First-principles data

With HSE06 hybrid DFT, we obtain for Nb₄VSe₈ (P6₃/mmc, #194) (at 8 gigapascals) a magnetic moment of 0.15 μB per atom.

Calculations on YBCO (YBa2Cu3O7) (+1% uniaxial strain along [100]) with DFT (PBEsol) yield a longest distance from Ba to its first shell of neighbours of 2.965 Å and a mean transverse strain of -0.358 %.

Calculations on W2MoGeSi5 (Cm) (+0.75% biaxial strain in the (001) plane) with DFT-LDA (remark: doubtful) yield a density of states within about 0.2 eV of the Fermi level of 0.110 states/eV per atom.

Calculations on MgCoF₄ (Cmmm, #65) with HSE06 hybrid DFT yield a magnetic moment of 0.50 μB per atom.

With DFT (PBEsol), we obtain for Mg₃ZnO₄ (Pm3̄m, #221) ([001], [110] shear strain component = +0.75%) an electron effective mass of 0.27 electron masses.

With r2SCAN meta-GGA, we obtain for Hf₃C₂ (P6₃/mmc, #194) a density of states within about 0.2 eV of the Fermi level of 0.237 states/eV per atom.

Calculations on Hf₂GeSiO₈ (I4̄, #82) (-3% equibiaxial strain in (110)) with DFT (PBE) (remark: doubtful) yield an energy relative to the unstrained cell of 22.15 meV/atom.

Calculations on GeY2S4 (I-4m2) with MACE-MPA-0 (machine-learned potential) yield a volume of 23.9 Å³ per atom.

With PBE+U, we obtain for Mn5CuF12 (Cmmm) a formation energy of -2.77 eV per atom.

Calculations on rock-salt ZnO (Fm3̄m, #225) (+4.5% equibiaxial strain in (001)) with PBE+D3(BJ) yield an energy relative to the unstrained cell of 22.75 meV/atom and a mean in-plane stress, positive in tension of 7.276 GPa.

With PW91, we obtain for WMn (Cmmm, #65) a density of states within about 0.2 eV of the Fermi level of 0.867 states/eV per atom, a mean Fermi velocity of 4.574 10⁵ m/s, a spin polarisation near the Fermi level of 37.56 % and a largest spin moment on one atom of 1.401 μB.

Calculations on zinc-blende ZnS with r2SCAN+D4 yield an energy relative to the R3m structure of -1.12 meV/atom.